* C4H10N2O4 in #56, +2% biaxial strain in the (010) plane, other dimensions held: HSE06+D3(BJ) (remark: doubtful) hole mass (harmonic mean over directions) 3.165 m_e